Calculated properties

We ran r2SCAN on HSE06 geometries on S on O's site next to S on O's site in α-quartz SiO2 (P3221) (charge +1, spin 1/2, about C2 symmetry, nucleus: O with 2 Si at 1.61 to 1.62 Å, 3.38 Å from the atom with the most spin, mean of 2 alike) (remark: in a test radical the isotropic part was over 25% off the all-electron value) and found that its isotropic hyperfine interaction with the oxygen-17 nucleus is -3.53 MHz and its ¹⁷O dipolar hyperfine coupling T (A∥ = a_iso + 2T) is -0.92 MHz.

When N on O's site next to P on Si's site in HfSiO4 (I41/amd) (charge +1, spin 1/2, about Cs symmetry, nucleus: O with 1 P at 1.54 Å and 2 Hf at 2.21 to 2.36 Å, 2.66 Å from the atom with the most spin, mean of 2 alike) is calculated with HSE06, the isotropic hyperfine interaction with the oxygen-17 nucleus is -2.88 MHz, the ¹⁷O dipolar hyperfine coupling T (A∥ = a_iso + 2T) is -5.34 MHz, the oxygen-17 quadrupole coupling constant (QCC) is -5.42 MHz, the electric field gradient asymmetry parameter is 0.42, the spin-up minus spin-down electron count in the atom's Voronoi cell is 0.026 electrons and the s contribution to the site's PAW-sphere spin magnetisation is 0.001 electrons.